(100) Pd₅Se surface in C2/m, 15.4 Å film by HSE06 => electronic density of states near the Fermi level (within about 0.2 eV) 0.557 states/eV per atom
(100) Cu₂SiSSe₂ surface in Cmc2₁, 17.0 Å film by PBEsol => E_vac − E_CBM 3.8 eV
In₂Al₆AsPSb₆ in Cm by PBEsol => cell volume per atom 29 Å^3/atom
IrPdSi₂ in P2₁/m by mBEEF => cell volume per atom 14 Å^3/atom
Fe3Co3Ni in I4mm by EAM (force field) => cell volume per atom 11 Å^3/atom
Zr2WMoS8 in Pmm2, P substituting for S (next to 2 Mo and 1 Zr), 1 in 16 by LDA => electronic density of states near the Fermi level (within about 0.4 eV) 0.492 states/eV per atom
Mg₂SiGeP₂As₂ in C2 by LDA (remark: doubtful: it includes the strain energy of another functional's geometry) => enthalpy of mixing ΔH_mix from the I212121 end members MgSiPAs and MgGePAs -0.562 meV per atom
Ti₄CoSn in P4/mcc by LDA => electronic density of states near the Fermi level (within about 0.4 eV) 1.351 states/eV per atom